Simulation summary

Calculations on germanium-IV (at p = 3 GPa) with PBEsol yield a lowest optical phonon at the zone centre (negative if imaginary) of 67.43 cm⁻¹.
Calculations on Li4PbSe2I2 in P4/mmm, #123 with PBEsol yield a lowest optical phonon at the zone centre (negative if imaginary) of 11.92 cm⁻¹.
Calculations on zirconium silicate in Cmmm, #65 with PBE yield a lowest optical phonon at the zone centre (negative if imaginary) of 144.4 cm⁻¹.
With LDA, we obtain for SnMoS4 in P2/m, #10 a lowest optical phonon at the zone centre (negative if imaginary) of -52.47 cm⁻¹.
With PET-OMat-S (machine-learned potential), we obtain for ordered Pt2Ge0.5Si0.5 in P-6m2, #187 a lowest optical phonon at the zone centre (negative if imaginary) of -150.0 cm⁻¹.
With LDA, we obtain for a two-dimensional (2D) nanosheet of ordered GeS0.5Se0.5 (+4% in-plane biaxial strain) a lowest optical phonon at the zone centre (negative if imaginary) of 72.93 cm⁻¹.
With PBEsol, we obtain for Pb2NbZrO6 in P4/mmm a lowest optical phonon at the zone centre (negative if imaginary) of -84.41 cm⁻¹.
With SevenNet-l3i5 (machine-learned potential), we obtain for ThTc2Si2 in I4/mmm, #139 (biaxial ε_∥ = +0.8%, (001) plane) a lowest optical phonon at the zone centre (negative if imaginary) of 56.57 cm⁻¹.
With PBEsol, we obtain for RuCoAl2 in P4/mmm (-1.6% biaxial strain in the (001) plane) a lowest optical phonon at the zone centre (negative if imaginary) of 188.9 cm⁻¹.
With LDA, we obtain for a two-dimensional (2D) nanosheet of aluminum phosphide a lowest optical phonon at the zone centre (negative if imaginary) of 44.01 cm⁻¹.
Calculations on tetragonal lead titanate with r²SCAN yield a lowest optical phonon at the zone centre (negative if imaginary) of 96.58 cm⁻¹.
With vdW-DF-cx, we obtain for ZnSnO2 in P4mm, #99 a lowest optical phonon at the zone centre (negative if imaginary) of 146.2 cm⁻¹.
Calculations on SiAs2O7 in P63/m, #176 with MACE-MPA-0 (machine-learned potential) yield a lowest optical phonon at the zone centre (negative if imaginary) of -29.97 cm⁻¹.
Calculations on SiGe in Pmm2 (+2.4% biaxial strain in the (001) plane, other dimensions held) with PET-OMat-S (machine-learned potential) yield a lowest optical phonon at the zone centre (negative if imaginary) of 98.23 cm⁻¹.
With PBEsol, we obtain for wurtzite InN in P63mc a lowest optical phonon at the zone centre (negative if imaginary) of 83.56 cm⁻¹.
Calculations on HfNb2TiSi8 in Amm2 with MACE-MPA-0 (machine-learned potential) yield a lowest optical phonon at the zone centre (negative if imaginary) of 104.0 cm⁻¹.
Calculations on LiZrNbAg in Pmm2, #25 with SevenNet-l3i5 (machine-learned potential) yield a lowest optical phonon at the zone centre (negative if imaginary) of -68.80 cm⁻¹.
Calculations on 4H-germanium carbide (biaxial ε_∥ = -1%, (0001) plane) with r²SCAN yield a lowest optical phonon at the zone centre (negative if imaginary) of 119.2 cm⁻¹.
With WC, we obtain for rutile GeO2 in P42/mnm (+0.8% uniaxial strain along [100]) a lowest optical phonon at the zone centre (negative if imaginary) of 111.6 cm⁻¹.
Calculations on WSSe in P-6m2, #187 with PBE+D3(BJ) yield a lowest optical phonon at the zone centre (negative if imaginary) of 19.33 cm⁻¹, a mean electronic relative permittivity of 12.43 and a long-wavelength refractive index (mean over directions) of 3.525.
With PBEsol, we obtain for a two-dimensional (2D) nanosheet of GeBi2Te4 (+2% in-plane biaxial strain) a lowest optical phonon at the zone centre (negative if imaginary) of 30.95 cm⁻¹.
Calculations on a two-dimensional (2D) nanosheet of phosphorus (+0.8% in-plane biaxial strain) with vdW-DF-C09 yield a lowest optical phonon at the zone centre (negative if imaginary) of 118.7 cm⁻¹.
Calculations on hexagonal graphite (carbon) ((0001)-plane biaxial strain: -2.4%, cell clamped out of plane) with GFN1-xTB (tight binding) yield a lowest optical phonon at the zone centre (negative if imaginary) of 21.50 cm⁻¹.
With MACE-MPA-0 (machine-learned potential), we obtain for Sc2BiAlO6 in Cm, #8 a lowest optical phonon at the zone centre (negative if imaginary) of 58.45 cm⁻¹.